First-principles data

formula; space group; case; theory; result
Al5La3O12 garnet; -; interstitial magnesium (Mg(i)); r2SCAN, against HSE06's band edges; min(ET − EV, EC − ET) for the deepest defect level 0.93 eV
triclinic antimony(III) azide; P-1; substitutional tin on the antimony site (Sn(Sb)); r2SCAN+rVV10, against HSE06's band edges; "min(ET − EV, EC − ET) for the deepest defect level 1.13 eV; donor level below the CBM 1.13 eV"
RhI3; C2/m; interstitial H; r2SCAN+rVV10, against HSE06's band edges; "min(ET − EV, EC − ET) for the deepest defect level 0.90 eV; donor level below the CBM 1.00 eV; acceptor energy level EA measured from the top of the valence band 1.01 eV; E_f(H_i⁺, EF = E_VBM) 0.91 eV"
ZrW2O8; P213; interstitial Zn; r2SCAN, against HSE06's band edges; min(ET − EV, EC − ET) for the deepest defect level 1.39 eV
orthorhombic scandium(III) molybdate; Pbcn; interstitial gallium (Ga(i)); r2SCAN, against HSE06's band edges; min(ET − EV, EC − ET) for the deepest defect level 2.27 eV
trigonal In4Sc2O9; P-3c1; interstitial gallium (Ga(i)); r2SCAN, against HSE06's band edges; min(ET − EV, EC − ET) for the deepest defect level 0.38 eV
monoclinic Ta2SnO6; C2/c; tantalum antisite on the tin site (Ta(Sn)); r2SCAN, against HSE06's band edges; min(ET − EV, EC − ET) for the deepest defect level 1.24 eV
rhombohedral IrSc3O6; R-3; vacancy on the iridium sublattice (V(Ir)); r2SCAN, against HSE06's band edges; min(ET − EV, EC − ET) for the deepest defect level 1.12 eV